At the HSE06 level, interstitial F in bixbyite In2O3 (Ia-3) (net spin 2 μB at charge +1 and 1 μB at charge 0) (remark: the same atoms are lower as another defect; the host also self-traps holes; such energies were too low in their lab check) shows a vertical photoionization energy for hole emission from charge state +1 of 1.23 eV.
At the rev-vdW-DF2 level, the band of the bend of CH bonded to two C and Rh (mixed with the C-C stretch of CH bonded to two C and Rh; the highest in wavenumber of 6 such; 2 modes per cell) at the reacting site after the step RuCp2 → Ru(C5H5)* + C5H5* on clean Rh(111) (1.0 nm² cell) (remark: not checked against measurements; the product may have lower forms) shows an absolute IR intensity A per cell (E-field perpendicular to the surface) of 0.0 km/mol.
According to ωB97M-V//ωB97X-D3(BJ), the gas-phase dissociation NbCl4(OSiMe3)⁻ → NbCl4⁻ + OSiMe3 (remark: not checked against measurements) has a 0 K dissociation energy of 4.28 eV.
According to DD-r2SCAN, Al on Hf's site next to W on Hf's site in monoclinic HfO2 (P21/c) (in its lowest form at each charge) (remark: its two charges lie on unlike sites or axes; not checked against measurements) has an E(+/0) - E_VBM of 3.56 eV, a dε(+1/0)/dP, referenced to the VBM of 6 meV/GPa and a rate of change with pressure of EC − ET for the (+1/0) level of 2 meV/GPa.
According to BEEF-vdW on rev-vdW-DF2 geometries, an ordered monolayer of the phosphonic acid C12H24F3O3P (R-PO(OH)2 → RPO3H* + H*, R = 12,12,12-trifluorododecyl, H* on a surface anion) on bare (101̄0) surface of AlN (2.59 molecules per nm², 2 per cell) (remark: this kind of calculation missed its lab check; such changes were mostly too negative; protons moved, so the layer isn't quite the equation's product) has a work function shift relative to the uncoated surface, from the vacuum potential step in the absence of band bending of 1.64 eV.
At the HSE06 level, substitutional fluorine on the nitrogen site neighboring substitutional calcium on the gallium site in GaN (charge 0, spin 1/2, about C1 symmetry, nucleus: N with 4 Ga at 1.93 to 1.96 Å, 1.96 Å from the atom with the most spin, the lower in isotropic coupling's size of 2 such) (remark: this charge is never the stable one) shows a ¹⁴N HFC principal value Aii (lowest in magnitude) of 33.0 MHz, a principal component of A(¹⁴N) with the second-largest magnitude of 33.1 MHz, a ¹⁴N HFC tensor principal value of greatest magnitude of 44.4 MHz and a core-polarization contribution to the ¹⁴N isotropic hyperfine coupling constant of -3.20 MHz.
According to r2SCAN with semicore states, an O atom (bonded to 4 In at 2.07 to 2.34 Å) in amorphous In-Zn-O with In:Zn = 2:1 (defect-free, quenched sample 8) (remark: such values missed their lab check; a learned potential made the glass) has a ¹⁷O quadrupole coupling constant (C_Q) of 2.93 MHz.
At the harmonic transition-state theory on RPBE//rev-vdW-DF2 level, the reaction Pt(CH3)3(Cp)* → Pt(CH3)2(Cp)* + CH3* on Si-terminated PtSi(011) (axes b < a < c) precovered with 2.5 H per nm² (1.58 nm² cell) (remark: only an estimate, as no saddle converged; may be too fast, as any rise to the separated fragments isn't counted; the reactant is unbound in this method, so this means little) shows a log₁₀ of the forward rate constant kf (s⁻¹) at 200 °C of 6.8, a log₁₀ of the forward rate constant kf (s⁻¹) at 300 °C of 7.9 and a log₁₀ of the forward rate constant kf (s⁻¹) at 400 °C of 8.7.
According to LDA, zinc blende AlN with Zn on 25% of the cation sites and Ge on 25% of the cation sites (stress-free, one quasi-random Al24Zn12Ge12N48 cell) (remark: not checked against measurements) has an energy relative to the wurtzite phase of 5.1 meV per formula unit.
At the r2SCAN+rVV10 level, an orthorhombic (Pca2_1) Hf₀.₅Zr₀.₅O₂(001) ferroelectric capacitor with Zr(0001) electrodes at zero bias (8 cation planes thick, ordered alloy, hcp Zr strained to fit the film, abrupt single-domain model, polarization counted from cubic fluorite) (remark: this method missed its lab check; the electrode is strained by up to 6.6%; an electrode reconstructed; includes any change in the interface's bonding) shows a switching-induced shift of the electron injection barrier (P away from minus toward the electrode) of -0.60 eV and an effective screening length λ_eff of -0.042 Å.
According to HSE06-D3(BJ)//r2SCAN+rVV10, the ligand transfer Cl* + CF3COOH → CF3COO* + HCl, which hands CF3COO to a top Co atom (originally bonded to 5 Cl) on (101̄4) surface of CoCl₂ (1.49 nm² cell) (remark: r2SCAN+rVV10 missed its lab check on barriers; a lower path may exist) has an activation energy from the adsorbed state of 0.97 eV, a TS energy relative to separated reactants of 0.19 eV, an ETS − E_products(ads) of 0.09 eV and an Ea,overall (largest rise from any state to a later one, incl. desorption) of 1.17 eV.
At the rev-vdW-DF2 level, an ordered monolayer of the thiol C10H5F17S (R-SH → RS* + H*, R = 1H,1H,2H,2H-perfluorodecyl, H* on a surface anion) on bare α-Al2O3(1-102) (2.05 molecules per nm², 1 per cell) (remark: this kind of calculation missed its lab check; such tilts were far too large) shows a polar angle of the tail axis measured from the substrate normal of 57 degrees.
At the r²SCAN level, an O atom (bonded to 3 Ga and 1 Zn; to 2 Ga and 1 Zn without the defect; 3.43 Å from the defect) at interstitial H (charge -1; as a hydroxyl; nearest metals Ga at 2.4 Å, Ga at 2.5 Å, Ga at 2.6 Å, Ga at 3.0 Å and In at 3.1 Å) in amorphous In-Ga-Zn-O (In:Ga:Zn = 1:4:1) (remark: not checked against measurements; a learned potential made the glass; metals trap two of the electrons, and in HSE06 such forms are almost never as stable as charge +1; without the cell's charged background, about 0.2 eV higher per unit of positive charge; with the core hole its sign may differ) shows an O 1s XPS binding energy shift (initial-state approximation) referenced to the mean of all O sites in the defect-free film of -0.03 eV and an O 1s binding energy shift in the initial-state approximation, relative to the same atom without the defect of 0.28 eV.
According to DD-PBE0 on HSE06 geometries, La on Hf's site next to N on O's site in HfZrO4 (Pc) (polar orthorhombic phase, Hf and Zr in alternate (001) planes, charge +1, spin 1/2, on the O site with 2 Hf and 2 Zr at a mean 2.19 Å, about C1 symmetry) (remark: this charge is never the stable one) has an integrated spin density summed over all Hf sites of 0.00 electrons, an integrated spin density summed over all La sites of 0.00 electrons, an integrated spin density summed over all N sites of 0.66 electrons, an integrated spin density summed over all O sites of 0.34 electrons and an integrated spin density summed over all Zr sites of 0.00 electrons.
At the r2SCAN molecular dynamics level, one impact of a neutral 75 eV Ar atom on clean β-Si₃N₄ (0001) surface after reconstruction (incident along the normal, aimed at a point 0.1 Å from the highest Si atom, on a line that passes 0.10 Å from Si 0.6 Å below the top and 1.66 Å from N at the top, slab at 0 K, depths below the host's highest atom, negative above it) (remark: one trajectory, not a mean) shows a potential energy change at 0.7 fs of -0.02 eV, a potential energy change at 4.1 fs of 0.06 eV, a potential energy change at 7.5 fs of 0.82 eV, a potential energy change at 11 fs of 4.90 eV, a potential energy change at 14.7 fs of 30.72 eV and a potential energy change at 15.7 fs of 37.43 eV.
At the r²SCAN level, a Ga atom (bonded to 4 O; to 5 O without the defect; 3.86 Å from the defect) at interstitial H (charge -1; as a hydroxyl; nearest metals Ga at 2.3 Å, Ga at 2.3 Å, Ga at 2.7 Å, In at 2.8 Å and In at 2.9 Å) in amorphous In-Ga-Zn-O (In:Ga:Zn = 2:3:1) (remark: not checked against measurements; a learned potential made the glass; metals trap two of the electrons, and in HSE06 such forms are almost never as stable as charge +1; without the cell's charged background, about 0.2 eV higher per unit of positive charge; with the core hole its sign may differ) shows a Ga 1s XPS binding energy shift (initial-state approximation) referenced to the mean of all Ga sites in the defect-free film of 0.22 eV and a Ga 1s binding energy shift in the initial-state approximation, relative to the same atom without the defect of -0.19 eV.
According to RPBE on r2SCAN geometries, yttrium diffusion by exchange with a vacancy in hexagonal Os (P6₃/mmc) (on Os's site, paired with a vacancy of Os) (remark: the same calculation in r2SCAN missed its lab check on differences between solutes) has a diffusion activation energy at the equilibrium vacancy concentration of 5.04 eV and an activation energy of diffusion at a fixed vacancy concentration of 1.97 eV.
According to optB88-vdW//rev-vdW-DF2, the reaction SiH3CH3* → SiH2CH3* + H* on Si-terminated NbSi2(10-12) precovered with 9.1 Cl per nm² (1.53 nm² cell) (remark: the same calculation in rev-vdW-DF2 missed its lab check on clean surfaces' barriers; the layer has a lower arrangement that the search missed; the surface itself rearranges; the layer rearranges into a higher form than its reference, and a lower one may exist; the search may have missed a lower arrangement of the layer; may include a further rebuilding of the surface; the barrier may be far too high, as the top wasn't joined to the reactant; getting through the layer probably has a higher barrier; no saddle, as the path falls straight to the products) has an apparent activation energy along the proposed path, relative to the reactant in the gas phase of 0.27 eV.
According to r2SCAN+rVV10//rev-vdW-DF2, the reaction Al(CH3CH(CH2)CH3)3* + RuCl4* → Al(CH3CH(CH2)CH3)3Cl* + RuCl3* on Al-terminated RuAl(100) (remark: the same calculation in rev-vdW-DF2 missed its lab check; a lower minimum lies just before the saddle; further bonds break past the saddle) has an E_act vs. separately adsorbed reactants of 0.39 eV.
According to r2SCAN-D4/SMD//B3LYP-D4, the aqueous cleavage of the Sc-N bond of ScF2(H2O)-NHSc(OH)2(H2O) (a cluster model of ScN) by F⁻ (3 further explicit waters, etchant at 1 mol/L, a path on which the metal first binds the new group) (remark: this method missed its lab check; includes the metal's uptake of water; the metal may hold too few waters; forms with a further bridge, which can be much lower, were left out) has a Gibbs free energy of association of the separated reactants into the reactant complex at 25 °C of -70.9 kJ/mol, a Gibbs free energy of the first transition state (Sc-F bond formation) relative to the separated reactants at 25 °C of -37.9 kJ/mol, a Gibbs free energy of the intermediate (bond intact, new non-water ligand on the metal) relative to the separated reactants at 25 °C of -93.0 kJ/mol, a Gibbs free energy of TS2 (Sc–N bond cleavage with H transfer) relative to the separated reactants at 25 °C of -47.2 kJ/mol and a G(product complex) − G(separated reactants) at 25 °C of -159.0 kJ/mol.
According to rev-vdW-DF2//r2SCAN+rVV10, the ligand transfer F* + Al(C2H5)3 → C2H5* + AlF(C2H5)2, which hands C2H5 to a top Zr atom (originally bonded to 6 F) on β-ZrF4(-111) (1.80 nm² cell) (remark: r2SCAN+rVV10 missed its lab check on barriers; a higher saddle may lie on the way; a lower path may exist) has an activation energy from the adsorbed state of 0.32 eV, a TS energy relative to separated reactants of -0.45 eV and an ETS − E_products(ads) of 0.15 eV.
According to r²SCAN, InN (space group P6_3mc) doped with 4.5×10²⁰ cm⁻³ of Te replacing 1.39% of the N atoms (periodic array of neutral dopants, at the undoped r2SCAN lattice, site symmetry 3m) (remark: not checked against measurements) has an average first-shell distance around tellurium of 2.694 Å, a smallest first-neighbour distance around tellurium of 2.685 Å, a max. Te NN distance of 2.720 Å, an off-site displacement of the tellurium atom of 0.10 Å and an average first-shell distance around the replaced atom in the undoped lattice of 2.163 Å.
At the ωB97X-D3(BJ) level, the gas-phase protolysis Pt(MeCp)(CH3)2F + HF → Pt(MeCp)(CH3)F2 + CH4 shows a r(Pt–C) of the reacting bond in the first reactant of 2.04 Å, a MBO of the reacting Pt–C bond in reactant 1 of 0.91, a Pt Hirshfeld charge (first reactant) of 0.53 e, a H–F bond length (reacting bond, second reactant) of 0.93 Å and a MBO(H–F) for the reacting bond in the second reactant of 0.97.
At the r2SCAN on r2SCAN+rVV10 geometries level, the adsorbed product of the step SiH3(NiPr2) → SiH3* + NiPr2* on bare InAs(110) (coverage 0.64 per nm²) (remark: the product may have lower forms) shows a vacuum level with the adsorbate relative to that of the adsorbate-free surface of -0.13 eV.